First-principles data

* Ti2Rh3Cu (space group P-3m1): PET-OMat-S (machine-learned potential) (remark: without LO-TO splitting) ω_max(Γ) 265 cm^-1
* Mg7Au (space group Fm-3m, No. 225), neutral Au antisite on the Mg site (Au_Mg) (next to 2 Au and 10 Mg), 64-site supercell: OFR2 (remark: doubtful) electronic DOS in a window of about ±0.4 eV centered on the Fermi energy 0.474 states/eV per atom
* Rh3Sn (space group Pm-3m), (111) surface, 6.8 Å film: SCAN+rVV10 electronic DOS in a window of about ±0.2 eV centered on the Fermi energy 0.756 states/eV per atom
* V12Pt3As (space group Pmmm, No. 47), neutral Pt antisite on the vanadium site (Pt_V) (site 2 of 5), 32-site supercell: DFT-r2SCAN electronic DOS in a window of about ±0.4 eV centered on the Fermi energy 0.973 states/eV per atom
* Sr2ZrTaO6 (space group P-1, No. 2), In replacing Ta (In_Ta), 1 out of 4: DFT-r2SCAN electronic DOS in a window of about ±0.4 eV centered on the Fermi energy 0.145 states/eV per atom
* Ba3As (space group R-3m, No. 166), (11-20) surface, 6.9 Å thick film: DFT-HSE06 (remark: doubtful: it includes the strain energy of another functional's geometry) E_surf 0.40 J/m2
* Ag4Cu (space group P4/nmm, No. 129): r²SCAN+D3(BJ) enthalpy of formation 0.05 eV per atom
* AlOCl (space group Pca21, No. 29), free-standing 2D crystal, 2 layers thick: HSE12s theoretical energy gap 5.92 eV
* Rh7Co (space group Fm-3m, No. 225): DFT (LDA) (remark: not the ground state) electronic DOS in a window of about ±0.4 eV centered on the Fermi energy 1.473 states/eV per atom, DOS spin polarization near E_F 1.92 %, largest atomic spin magnetic moment 1.544 μB
* LiAuP2 (space group C2/m, No. 12), (010) surface, 11.3 Å thick film: DFT-HSE06 theoretical energy gap 0.00 eV
* Cr5Ir4 (space group I4/mmm, No. 139): DFT-HSE06 electronic DOS in a window of about ±0.4 eV centered on the Fermi energy 0.798 states/eV per atom
* HfSn4SSe9, Cl replacing Se (Cl_Se) (site 2 of 9) in a sheet, 1 out of 18: DFT-HSE06 (remark: doubtful: it includes the strain energy of another functional's geometry) substitution energy -0.84 eV